orthorhombic Hf1 Mo1 N3 W1 (Imm2), at p = 5 GPa by HSE06 → theoretical electronic band gap 0.00 eV
orthorhombic C₂H₃P (Cmc2₁) by HSE06+D3 (remark: doubtful) → effective mass of electrons 1.48 m_0